First-principles data

## bare monoclinic HfO2(-111), reaction Hf* + 2 B(CH3)3(g) → [2 B in Hf's place, with 2 CH3 adsorbed]* + Hf(CH3)4(g) at a top Hf atom (originally bonded to 6 O), 1.31 nm² cell
RPBE//r²SCAN+rVV10 results
remark: not checked against measurements
reaction energy of the conversion: 3.49 eV

## parallel two-layer stack with ZrS₂ (AbC) below and PtSe₂ (BcA) above, site order bottom to top, uppercase = anion, coherently strained layers
DFT-LDA results
remark: not checked against measurements
VBM energy with the top-side vacuum level set to zero: -5.780 eV
E_CBM − E_vac (top side): -5.376 eV

## the gas-phase reaction Al(CH3)2Cp → Al(CH2)Cp + CH4
PBE0-D3(BJ) results
magnitude of the imaginary vibrational wavenumber at the saddle point: 1276 cm^-1
C-H bond length in the transition state (breaking bond): 1.612 Å
Al-C bond length in the transition state (breaking bond): 2.319 Å
C···H distance in the TS geometry (bond making): 1.33 Å

## Si–Si bond cleavage in SiH₂(SiH₃)-SiH₃ (a cluster model of silicon) via acid hydrolysis with aqueous H₃O⁺, 3 extra explicit H2O, [etchant] = 1 M, direct route, no adduct
PBE0-D3(BJ)/SMD//B3LYP-D4 results
remark: this method missed its lab check; probably too high, as the hydronium must stay beside the bond
Gibbs free energy of activation ΔG‡ at 25 °C for the greatest climb from the reactants or any previously reached minimum: 174.5 kJ/mol
lg(k/s⁻¹) per bond from Eyring theory at 25 °C and c(etchant) = 1 mol/L: -17.8

## elementary step CH₂CHCHC* → CHCHCHC* + H* at the Al/Ir-terminated (110) surface of IrAl
harmonic transition-state theory on RPBE//rev-vdW-DF2 results
log10 k_fwd (s⁻¹) at 200 °C: 7.3
log10 k_fwd (s⁻¹) at 300 °C: 8.4
log10 k_fwd (s⁻¹) at 400 °C: 9.2
common logarithm of the rate constant of the back reaction in s⁻¹ per site, at 300 °C and unit coverages: 5.8

## In-Ga-O in the amorphous phase (In:Ga at. ratio 1:5), O atom (bonded to 1 In and 2 Ga; to 2 In and 2 Ga without the defect; 2.20 Å from the defect) at an O vacancy holding one H (charge -1; as H on metal; the missing O was bonded to 1 In and 3 Ga; nearest metals Ga at 1.5 Å, Ga at 2.1 Å, Ga at 2.1 Å, In at 2.3 Å and In at 3.5 Å)
r2SCAN meta-GGA results
remark: such values missed their lab check; a learned potential made the glass; metals trap two of the electrons, and in HSE06 such forms are almost never as stable as charge +1
C_Q(¹⁷O): 3.01 MHz
η (EFG): 0.85

## 4H-SiC (space group P63mc), Be on C's site, on the quasi-cubic site of C, net spin 0 μB at charge +4 and 1 μB at charge +3
DD-r²SCAN results
remark: it has rearranged away from the named sites; an unsure charge correction
ΔQ in the one-dimensional configuration coordinate diagram (+4/+3): 1.45 amu^½ Å
max. atomic displacement, +4/+3: 0.17 Å

## CO* on Co/Si-terminated CoSi₂(110)
rev-vdW-DF2 results
remark: this method missed its lab check on binding energies
ΔG of adsorption at 200 °C and a pressure of 10 Pa, harmonic adsorbate model: -0.56 eV
ΔG of adsorption at 300 °C and a pressure of 10 Pa, harmonic adsorbate model: -0.33 eV
ΔG of adsorption at 400 °C and a pressure of 10 Pa, harmonic adsorbate model: -0.11 eV

## gaseous BCl2(OtBu)⁺, doublet, cation of: (tert-butoxy)dichloroborane
ωB97X-D3(BJ) results
Hirshfeld charge on B: 0.24 e
Hirshfeld atomic charge of each Cl: 0.05 e
net Hirshfeld charge on the OtBu ligand: 0.67 e
Hirshfeld spin population on the B atom: 0.01
Hirshfeld spin density on each chlorine atom: 0.04
spin population on t-BuO (Hirshfeld): 0.94

## isolated neutral O–Cu diatomic system, unrestricted formalism, lowest electronic state obtained
scalar-relativistic r²SCAN results
net unpaired electron count at an internuclear distance of 0.9 Å: 1
net unpaired electron count at an internuclear distance of 1 Å: 1
net unpaired electron count at an internuclear distance of 1.1 Å: 1
net unpaired electron count at an internuclear distance of 1.2 Å: 1
net unpaired electron count at an internuclear distance of 1.3 Å: 1
net unpaired electron count at an internuclear distance of 1.4 Å: 1

## clean m-ZrO₂(-111), surface Zr atom (bonded to 6 O, and to F of the adsorbate; 0.9 Å below the adsorbate-free surface's top heavy atom; one of 3 alike) beside reacted WF6 (split into F5W (on O and Zr) and F (on Zr)), at a coverage of 0.75/nm²
r²SCAN ΔSCF on r²SCAN+rVV10 geometries results
remark: its lab check passed, but had no case like this; its calibration, in a metal, may not carry over; other products may be lower; less sure for a transition metal in a compound
Zr 3d5/2 binding energy (referenced to the vacuum level of the adsorbate-free surface, calibrated to one measured line): 187.00 eV

## Nb (space group Im-3m, no. 229), interstitial C (Cᵢ) diffusion
RPBE + harmonic transition-state theory on rescaled r²SCAN geometries and vibrations results
remark: the same calculation in r2SCAN missed its lab check on diffusivities
common logarithm of the diffusion constant in m² s⁻¹ at 100 °C: -24.6
common logarithm of the diffusion constant in m² s⁻¹ at 400 °C: -16.6
common logarithm of the diffusion constant in m² s⁻¹ at 800 °C: -12.8
diffusion activation energy Q (from the slope of the Arrhenius plot at 400 °C): 1.34 eV
log10 of the diffusion pre-exponential factor D_0 (m²/s) at 400 °C: -6.6

## P6_3mc GaN with a substitutional Se_N concentration of 9.2×10²⁰ cm⁻³ (2.08% of N sites), periodically repeated neutral dopants, lattice constants fixed at the undoped r2SCAN values, no SOC
r2SCAN meta-GGA results
remark: the same calculation in HSE06 missed its lab check
calculated ΔE_g (undoped host, same electron density, jellium background): -0.017 eV
optical band gap widening (undoped host, same electron concentration, jellium background): 1.316 eV
electron effective mass from the plasma frequency (undoped host in jellium, same n): 0.419 m_e
unscreened ħω_p (undoped host, same electron count, jellium background): 1.73 eV

## bare Rh(111), C atom (bonded to 2 H, C and S) of intact adsorbed BuSH, coverage 1.01 per nm²
PBEsol ΔSCF on r²SCAN+rVV10 geometries results
remark: its lab check passed, but had no case like this; at best metastable, as a reacted form is lower
C 1s binding energy (referenced to the Fermi level, calibrated to one measured line): 284.98 eV

## isolated neutral He–Tc diatomic system, lowest-energy state found, classical scattering from the repulsive branch, as a function of c.m. collision energy
scalar-relativistic MP2 results
remark: not checked against measurements
MTCS at 100 eV: 1.55 Å²
MTCS at 300 eV: 0.801 Å²
MTCS at 1000 eV: 0.328 Å²
MTCS at 3000 eV: 0.115 Å²

## hydroxylated α-Al2O3(0001), with 15.3 bridging OH per nm², reaction O-AlMe2* + H2O → O-AlMe(OH)* + CH4 (co-reactant's ligand exchange; following O-H* + AlMe3 → O-AlMe2* + CH4; the grafted Al is bonded to one O and one OH of the surface), 1.37 nm² cell
transition-state theory on RPBE//r²SCAN+rVV10 results
remark: r2SCAN+rVV10 missed its lab check on barriers
lg(k/s⁻¹), adsorbed state → TS, at 300 °C: 5.9
lg(k/s⁻¹), adsorbed state → TS, at 400 °C: 6.7

## HfSiO₄ glass, one triplet O2 molecule, passing through a ring of 3 Hf, 4 Si and 7 O at one cell's bottleneck, centered 1.56 Å from the nearest atom of the glass before gas insertion, closest approach O to O 2.44 Å
rev-vdW-DF2 on r²SCAN+rVV10 geometries results
remark: not checked against measurements; a learned potential made the glass; the search can miss sites where the gas takes an electron or reacts
bottleneck energy of the easiest permeation path through the glass, relative to the permeant in vacuum: 1.53 eV
energy barrier for diffusion along the easiest path through the glass (highest point minus lowest-energy site): 1.79 eV

## the gas-phase dissociative ionization e⁻ + ZnCl(OMe) → Zn(OMe) + Cl⁺ + 2 e⁻
CCSD(T)//ωB97X-D3(BJ) results
remark: not checked against measurements
thermochemical threshold E_th(0 K): 17.44 eV

## a-InGaZnO₄ cooled at a rate of 270 × 10¹² K/s, Ga atom (bonded to 4 O; 3.42 Å from the defect) at interstitial H (charge +1; as a hydroxyl; nearest metals In at 2.5 Å, Zn at 2.5 Å, Zn at 2.7 Å, Zn at 2.7 Å and In at 2.7 Å)
r2SCAN meta-GGA results
remark: such values missed their lab check; a learned potential made the glass
quadrupole interaction constant C_Q of the ⁷¹Ga nucleus: 15.2 MHz
η (EFG): 0.60

## gas-phase reaction ZnMe(OEt) → Zn(OEt) + Me
a collision-limit estimate on ωB97M(2)//PBE0-D3(BJ) results
remark: not checked against measurements
log10 of the upper-bound first-order rate constant (s⁻¹) in the high-pressure limit at 200 °C: -17.8
log10 of the upper-bound first-order rate constant (s⁻¹) in the high-pressure limit at 300 °C: -11.6
log10 of the upper-bound first-order rate constant (s⁻¹) in the high-pressure limit at 400 °C: -7.2

## OH-terminated amorphous SiO₂ (4.1 OH nm⁻²), C atom (in a molecule with no bond to the surface; bonded to 2 H, O and C) of intact adsorbed EtOH, at a coverage of 0.69/nm²
r²SCAN ΔSCF on r²SCAN+rVV10 geometries results
remark: not checked against measurements; one small patch, and a learned potential made the glass; the surface is metastable, as it has a lower form
core-level C 1s binding-energy shift (relative to C bonded to 2 H, O and C in gaseous EtOH): -0.19 eV
initial-state part of the C 1s shift (relative to C bonded to 2 H, O and C in gaseous EtOH): 0.62 eV
final-state (screening) part of the C 1s shift (relative to C bonded to 2 H, O and C in gaseous EtOH): -0.81 eV

## rutile TiO2 with 1 Pb for Ti and 2 F for O in 8 formula units, lowest arrangement found, stress-free, space group Imm2
r²SCAN+rVV10 results
remark: not checked against measurements
avg. bond distance for Ti: 1.919 Å
minimum Ti bond distance d_min: 1.816 Å
ECoN(Ti): 5.3
max. Ti displacement from ideal site: 0.57 Å
avg. bond distance for Pb: 2.415 Å
minimum Pb bond distance d_min: 2.349 Å

## bare Ru(0001), HfCl4 adsorbed on a full inhibitor layer of butylamine (bound by BuNH2 → C4H10N* + ½ H2; 2.5 per nm²), 1.57 nm² cell
rev-vdW-DF2//r²SCAN+rVV10 results
remark: not checked against measurements
molecular ΔE_ads (negative for binding): -0.81 eV

## substitutional Ge on the Ni site 3.8 Å below the Ni-terminated δ-Ni₂Si(100) surface, off-site relaxation of Ge, indices for a cell with b < a < c
RPBE on rescaled rev-vdW-DF2 geometries results
remark: the same calculation in rev-vdW-DF2 missed its lab check on pure metals; the clean slab may be magnetic; a host atom moved far off its site
E_sub (Ge from Ge(s), Ni to FM Ni(s)): 1.61 eV

## GaN (P63mc) at a doping level of 2.7×10²¹ cm⁻³ (6.25% substitution of Ga by Ge), periodically repeated neutral dopants, lattice constants fixed at the undoped r2SCAN values, no SOC
LAK on r²SCAN geometries results
remark: the same calculation in HSE06 missed its lab check
optical effective mass along the c axis (undoped host, rigid bands, same electron concentration): 0.583 m_e
optical effective mass normal to c of the undoped host at the same electron density in the rigid-band approximation: 0.649 m_e

## ordered Hf₀.₅Zr₀.₅O₂ (space group Pc, no. 7), W_Hf defect, spin state with total moment 1 μB for defect charge +1 and 2 μB for defect charge 0
DD-r²SCAN results
remark: such values missed their lab check
Franck–Condon shift d_FC in charge state +1, from the geometry of charge state 0: 0.97 eV
Huang–Rhys factor S for relaxation in charge state +1 from the geometry of charge state 0: 17
effective mode energy in charge state +1, one-dimensional +1/0 configuration coordinate: 49 meV
Franck–Condon shift d_FC in charge state 0, from the geometry of charge state +1: 0.98 eV
Huang–Rhys factor S for relaxation in charge state 0 from the geometry of charge state +1: 18
effective mode energy in charge state 0, one-dimensional +1/0 configuration coordinate: 48 meV

## bare Mo(110), inhibitor layer of acetone (bound by acetone → C3H5O* + ½ H2), 1.54 nm² cell
r²SCAN+rVV10 results
remark: this method missed its lab check on layers' densities and losses
incremental reaction energy per molecule from 0 to 0.7 molecules per nm²: -2.11 eV
incremental reaction energy per molecule from 0.7 to 1.3 molecules per nm²: -2.09 eV
incremental reaction energy per molecule from 1.3 to 2 molecules per nm²: -2.11 eV
incremental reaction energy per molecule from 2 to 2.6 molecules per nm²: -2.11 eV
incremental reaction energy per molecule from 2.6 to 3.3 molecules per nm²: -1.77 eV
incremental reaction energy per molecule from 3.3 to 3.9 molecules per nm²: -1.65 eV

## H₂* + F* → HF* + H* on an Al-terminated Al₃Ti(110) slab
rev-vdW-DF2 results
remark: the saddle has no imaginary mode on a rigid slab; DFT didn't follow the whole path
breaking H–H bond length in the transition state: 1.37 Å
H···F distance in the TS geometry (bond making): 1.02 Å
net Bader charge of the adsorbate at the transition state: -0.88 e
zero-point vibrational energy correction to the forward reaction barrier: 0.06 eV

## one excess Na atom in amorphous carbon hydrogenated to 36 at.% H, E_F = (E_VBM + E_CBM)/2
HSE06 on r²SCAN geometries results
remark: not checked against measurements; the glass is a bond-switching model
equilibrium charge state: 1 e

## CF₂CN + H⁻ channel of DEA to gaseous CHF₂CN, parent molecule: difluoroacetonitrile
CCSD(T)//ωB97X-D3(BJ) results
remark: not checked against measurements
thermochemical threshold E_th(0 K): 3.44 eV

## bare W(110), reaction [C2H5O]* + Hf(OtBu)4 → OtBu* + [C2H5O]Hf(OtBu)3 (Hf(OtBu)4 = tetrakis(tert-butoxo)hafnium) at a full inhibitor layer of ethanol (bound by EtOH → C2H5O* + ½ H2; 6.7 per nm²), 1.48 nm² cell, gas at 10 Pa
transition-state theory on rev-vdW-DF2//r²SCAN+rVV10 results
remark: not checked against measurements; from a constrained structure, not a true saddle; the final products' energy is unknown; with estimated vibrations
log10 of the net rate per site in s⁻¹ at 150 °C, for this reaction in the absence of competing ones: -64.6
log10 of the net rate per site in s⁻¹ at 250 °C, for this reaction in the absence of competing ones: -53.7
log10 of the net rate per site in s⁻¹ at 350 °C, for this reaction in the absence of competing ones: -46.2

## clean p(2×2)-reconstructed Si(100) surface with asymmetric dimers, reaction GeCl4 → GeCl3* + Cl*, slab cell with a surface area of 1.18 nm²
HSE06-D3(BJ)//r²SCAN+rVV10 results
remark: r2SCAN+rVV10 missed its lab check on barriers; a lower path may exist; a lower, reacted state exists
activation energy E_a referenced to the adsorbed state: 0.12 eV